formula; case; theory; remark; VBM depth below vacuum [eV]
Sc₂SeTe₂; 2D sheet; revPBE; -; 5.30
InSbSeTe₂; 2D sheet, in the BiSbSeTe₂ lattice; DFT (PBEsol); doubtful; 5.51
CdSnS₂; 2D sheet; DFT (PBE); doubtful; 5.65
ZrS₂; 2D sheet, in the SnS₂ lattice; HSE06@PBE; -; 6.90
Ge₃Si₃P₄As₂; 2D sheet; r2SCAN+D3(BJ); doubtful; 5.75
CrPS₄; 2D sheet; DFT (PBE); -; 5.79
CdNiCl4; sheet; PBE+U; -; 7.83
GaSe; 2D sheet; PBE0@PBE; -; 6.61
Hf3SnSSe7; sheet; DFT (PBE); -; 5.84
ordered ZnSe₀.₇₅Te₀.₂₅; 2D sheet; hybrid DFT (HSE06); doubtful; 5.83
VS₂; 2D sheet; DFT (r2SCAN); -; 5.76
GaFeO₂Cl₂; 2D sheet; hybrid DFT (HSE06); doubtful; 8.45
BiSb₃Te₆; 2D sheet; LAK; doubtful: the k-points may have missed a band edge, or a crossing of bands; 4.97
TeI; 2D sheet; WC; -; 5.37
PtSnS₄; 2D sheet; WC; -; 6.07
BiSc₂SbSe₄Te₂; 2D sheet, biaxial strain ε∥ = +2%; WC; doubtful; 4.57
GeTaVS6; sheet, on the lattice of SnTaVS6; DFT (LDA); -; 5.96
ordered SnSe₁.₅S₀.₅; 2D sheet; hybrid DFT (HSE06); -; 6.70
Sc₃BiSeTe₅; 2D sheet; DFT (r2SCAN); doubtful; 5.29
NiBr₂; 2D sheet; DFT (PBEsol); -; 5.75
BiSbTe₃; 2D sheet; hybrid DFT (HSE06); doubtful; 5.55
InGaS2; sheet, -1.5% biaxial strain in its plane; DFT (r2SCAN); doubtful; 6.91
GeS; 2D sheet; PW91+SOC; -; 5.17
PbSrPCl; 2D sheet; DFT (PBEsol); doubtful; 5.93
WS2; sheet, on the lattice of WSe2; DFT (PBE); -; 5.49
ordered Sn₀.₅Ge₀.₅Se; 2D sheet; hybrid DFT (HSE06); doubtful: the k-points may have missed a band edge, or a crossing of bands; 4.38
Bi2SbAsSe3Te3; sheet, +1% biaxial strain in its plane; DFT (PBE); doubtful; 5.50
As₂Se₃; 2D sheet; DFT (PBEsol); -; 5.20
SbNbC₂; 2D sheet, in-plane uniaxial ε = -1.2%, ⊥ shortest lattice translation; PBE+SOC; doubtful; 5.78
PtHfS₂Se₂; 2D sheet, biaxial strain ε∥ = +1.6%; DFT (r2SCAN); doubtful; 6.17
AlNbAs2Br2; sheet, -1.6% biaxial strain in its plane; DFT (PBEsol); doubtful; 5.21
BiSbSe₂Te; 2D sheet, biaxial strain ε∥ = -2%; DFT (r2SCAN); -; 5.67